First-principles data

1. S₄Se₂Sn₃, isolated sheet: PBE (remark: doubtful) conduction-band effective mass 0.35 mₑ
2. GeO₆Si₂ (space group C222), under 4 GPa pressure: PBE conduction-band effective mass 0.55 mₑ
3. Cu₄In₃O₈Sc (space group C2/m): PBEsol conduction-band effective mass 0.53 mₑ
4. Al₂LaO₆Y (space group P3̄m1), fixed LaScAl₂O₆ cell: PBEsol conduction-band effective mass 0.41 mₑ
5. AlB₃N₂P₂ (space group P6̄m2): LDA conduction-band effective mass 0.35 mₑ
6. Hf₂S₈TiZr (space group P4̄2m), under 5 GPa pressure: RPBE (remark: doubtful) conduction-band effective mass 0.54 mₑ
7. HgS₃Zn₂ (space group P3m1), (0001) biaxial strain, ε = +0.5%: r2SCAN conduction-band effective mass 0.15 mₑ
8. Ga₃InS₄ (space group P3m1): LDA (remark: doubtful) conduction-band effective mass 0.55 mₑ
9. Sn5ZnO6 (space group P4mm): r2SCAN+D3(BJ) conduction-band effective mass 0.38 mₑ
10. HfO₂SSn (space group P4/mmm), under 4 GPa pressure: r2SCAN conduction-band effective mass 0.13 mₑ
11. GeIn₂O₇Si (space group Cm): r2SCAN conduction-band effective mass 0.32 mₑ
12. AlGaSb₂ (space group Cm): revPBE+D3 conduction-band effective mass 0.05 mₑ
13. Al₂GaN₃ (space group P6₃mc), under +1.8% shear between [11̄00] and [0001]: PBE+D4 conduction-band effective mass 0.25 mₑ
14. hafnium trisulphide (space group P2₁/m): PBE+D3(BJ) conduction-band effective mass 0.64 mₑ
15. GeRb₂Se₃ (space group C2/m), ε_biax = +3% in the (001) plane, all other strains zero: LDA conduction-band effective mass 0.92 mₑ
16. GeSi₉ (space group Cm), under uniaxial strain of +1% in the [010] direction: PBEsol conduction-band effective mass 0.27 mₑ
17. Al₃GaIn₂N₆ (space group Cm), (001) biaxial strain, ε = -2.25%: PBEsol conduction-band effective mass 0.21 mₑ
18. Li₂O₆SbTa (space group R3̄): PBEsol conduction-band effective mass 0.64 mₑ
19. HfO₆Sr₂Ti (space group C2/m), fixed Sr₂HfSnO₆ cell: optB88-vdW conduction-band effective mass 0.78 mₑ
20. HfO₈Si₂Zr (space group C222): PBE (remark: doubtful) conduction-band effective mass 1.21 mₑ
21. galena (lead monosulfide) (space group Fm3̄m): PBE conduction-band effective mass 0.15 mₑ; vs measured: electron mass 0.16 m_e (halite)
22. Ge₃O₈Si (space group C2), under uniaxial strain of +1% in the [100] direction: r2SCAN conduction-band effective mass 0.49 mₑ
23. disilver carbonate (space group P1̄), fixed Na₂CO₃ cell: PBE conduction-band effective mass 0.54 mₑ
24. AlSc3O6 (space group R3), -3% uniaxial strain along [0001]: AM05 (remark: doubtful) conduction-band effective mass 2.80 mₑ